## ordered Sn0.5Ge0.5O2 in Cmmm, #65, neutral missing O atom (VO) (next to 1 Ge and 2 Sn), 24-site supercell
HSE06 results
calculated widest DOS gap near the Fermi level E_F: 2.413 eV
calculated occupied-unoccupied gap: 2.413 eV

## α-GeTe in R3m, (11-20) surface, 4.2 Å film
HSE06@PBE results
electron affinity: 3.85 eV
lab value: GeTe (R3m): electron affinity 4.2 eV (2e+20 carriers per cm³, from Al-Al2O3-GeTe junction, tunnelling)

## NbFeO4 in F222, #22, Mn on the Fe site (MnFe), on 1 of 8 sublattice sites
PBE results
lattice constant a: 5.459 Å
unit cell dimension b: 5.460 Å
c lattice constant: 10.11 Å
mean dopant–neighbour distance over the 6 closest atoms: 2.038 Å
volumetric strain based on volume per atom: -0.007 %

## CdInGaO4 in Imma
PBE results
lattice constant a: 6.282 Å
unit cell dimension b: 6.499 Å
c lattice constant: 9.051 Å
mass density: 6.488 g/cm^3
mean nearest-neighbour distance: 2.088 Å
average distance between Ga and its 6 nearest neighbours: 2.061 Å

## rutile VO2, Ta on the vanadium site (Ta(V)), on 1 of 8 sublattice sites
r2SCAN results
remark: doubtful: it includes the strain energy of another functional's geometry
substitution energy: -1.88 eV

## MoSSe in P-6m2, neutral Se-on-Mo antisite (next to 6 S), 24-atom cell, from the pure elements
optB88-vdW results
formation enthalpy: 6.06 eV

## galena (PbS), (001) slab, thickness t = 9.0 Å
PBE results
mean nearest-neighbour distance: 2.902 Å
slab thickness between the outermost nuclei: 5.839 Å
minimum interatomic distance: 2.885 Å

## ZnBaAsF in P4/nmm, #129, neutral missing Zn atom (VZn), 32-site supercell
r2SCAN results
remark: doubtful: the moment doesn't fit the electron count, so bands are partly filled on this k-mesh
M_tot per cell: 0.664 Bohr magnetons
largest single-site spin moment (m_max): 0.086 Bohr magnetons

## ordered CuInS1.5Se0.5 in C2, #5, Hg on the In site (HgIn), dopant: Hg, 25%
LDA results
calculated occupied-unoccupied gap: 0.000 eV

## ordered TlSe0.125S0.5Te0.375 in Cmm2, #35, neutral Se-on-S antisite defect (SeS) (site 1 of 3), relative to the pure elements, supercell of 32 atoms
PBEsol results
formation enthalpy: -0.07 eV

## ordered ScAuSn0.75Ge0.25 in P-43m, #215
r2SCAN results
K_0: 102 GPa

## GeHf3O8 in C2, #5, neutral missing O atom (VO) (site 4 of 4), 24-site supercell
HSE06 results
calculated widest DOS gap near the Fermi level E_F: 4.865 eV
calculated occupied-unoccupied gap: 4.865 eV

## GaAl2P3 in I-4m2
PBEsol results
mean clamped-ion dielectric constant: 9.036
orientationally averaged refractive index in the long-wavelength limit: 3.006

## AlGaInP3(11-20) surface in P3m1, #156, thickness t = 4.0 Å
HSE06@PBE results
electron affinity: 3.44 eV

## Ag2S in Cmcm, (100) surface, 9.2 Å film
r2SCAN+D3(BJ)-ATM results
ionisation energy: 5.98 eV

## SnTiS4 in C2/m, #12, 2D form, 1-layer slab
rev-vdW-DF2 results
remark: doubtful
work function Φ: 6.48 eV